First-principles data

At the r2SCAN+rVV10//rev-vdW-DF2 level, the surface reaction RuF_ad → Ru_ad + F_ad on N/Ru(0001) (N precoverage 5.9 atoms nm⁻²) (supercell area of 1.02 nm²) (remark: this method puts whole depositions too far uphill) shows a ΔE_rxn (species adsorbed separately) of 0.74 eV.
At the optB88-vdW//rev-vdW-DF2 level, the reaction NiCl2* + SiH3* → NiCl* + SiH3Cl* on Si-terminated NiSi2(111) (remark: this method puts whole depositions too far uphill) shows a ΔE_rxn (species adsorbed separately) of 0.07 eV.
At the r2SCAN+rVV10//rev-vdW-DF2 level, the reaction HCl* + O* → OH* + Cl* on Ni/Si-terminated NiSi(010) (axes b < a < c) (remark: not checked against measurements) shows a ΔE_rxn (species adsorbed separately) of -1.28 eV.
At the RPBE//rev-vdW-DF2 level, the reaction Co(Me-amd)* → Co(CH3NC(CH2)NCH3)* + H* on Si-terminated CoSi2(111) (Me-amd: N,N'-dimethylacetamidinate) (remark: this method puts whole depositions too far uphill) shows a ΔE_rxn (species adsorbed separately) of 1.45 eV.
According to rev-vdW-DF2, the reaction Mo(N(CH3)2)2* → Mo(N(CH3)2)* + N(CH3)2* on Mo/N-terminated β-Mo2N(001) (remark: this method puts whole depositions too far uphill) has a ΔE_rxn (species adsorbed separately) of 0.93 eV.
At the optB88-vdW//r2SCAN+rVV10 level, the reaction BuNH2 → C4H10N* + H* (by C-H scission; BuNH2 = butylamine) on clean Mo(110) (surface cell area 1.12 nm²) (remark: not checked against measurements) shows a final-state energy with products adsorbed, relative to reactants at infinite separation of -1.80 eV.
At the RPBE//r2SCAN+rVV10 level, the reaction Cl* + H* → HCl(g) (recombinative desorption) at neighbouring atoms of two dimers in one row (Si-Cl and Si-H) on otherwise clean Si(001) 2×1 surface with one C atom in the nearest equivalent outermost-layer site not bonded to the site (2.36 nm² supercell) (remark: not checked against measurements; a state with two lone dangling bonds may have a lower, spin-polarized form) shows an energy of reaction to the separated products of 2.08 eV.
At the rev-vdW-DF2//r2SCAN+rVV10 level, the reaction O-[C4H12NSi]* + HfCp2Cl2 → O-Hf(C5H5)2Cl* + [C4H12NSi]Cl (HfCp2Cl2 = dichlorobis(cyclopentadienyl)hafnium) at a full inhibitor layer of bis(dimethylamino)dimethylsilane (bound by SiMe2(NMe2)2 + H* → SiC4H12N* + C2H7N; 2.1 per nm²) on amorphous SiO₂ surface bearing 4.1 OH groups per nm² (surface cell area 1.45 nm²) (remark: not checked against measurements; one patch of a glass that a learned potential made; the slab has a lower form) shows a final-state energy with products adsorbed, relative to reactants at infinite separation of 1.19 eV and an energy of the separated products relative to the separated reactants of 0.39 eV.
At the r2SCAN+rVV10//rev-vdW-DF2 level, Al(CH₃CH(CH₂)CH₃)Cl* → Al(CH₃CH(CH₂)CH₃)* + Cl* on the Al/Ir-terminated IrAl(110) surface (remark: this method puts whole depositions too far uphill) shows a ΔE_rxn (species adsorbed separately) of 0.04 eV.
At the optB88-vdW//rev-vdW-DF2 level, the reaction Ta(N(CH3)2)5(NH2)* → Ta(N(CH3)2)5* + NH2* on N-terminated ε-TaN(10-11) (remark: this method puts whole depositions too far uphill) shows a ΔE_rxn (species adsorbed separately) of -1.37 eV.
According to optB88-vdW//rev-vdW-DF2, the reaction cyclo[CH(SiCl)CHCHCHCH]* → cyclo[CH(Si)CHCHCHCH]* + Cl* on Si/Ti-terminated C54-TiSi2(131) (axes a < b < c) (remark: not checked against measurements) has a ΔE_rxn (species adsorbed separately) of -1.02 eV.
According to HSE06-D3(BJ)//r2SCAN+rVV10, the reaction N-H* + Ru(tmm)(CO)3 → N-Ru(CO)3(tmm·H)* (Ru(tmm)(CO)3 = tricarbonyl(trimethylenemethane)ruthenium) at a full inhibitor layer of dichlorodimethylsilane (bound by SiMe2Cl2 + H* → SiC2H6Cl* + HCl; 2.6 per nm²), less one molecule per cell, on NH₂/NH-terminated amorphous Si₃N₄ (4.3 NH₂/nm², 4.3 NH/nm²) (surface cell area 1.16 nm²) (remark: not checked against measurements; its edge-sharing tetrahedra may be unusually reactive; one patch of a glass that a learned potential made; the slab has a lower form) has a final-state energy with products adsorbed, relative to reactants at infinite separation of 0.03 eV.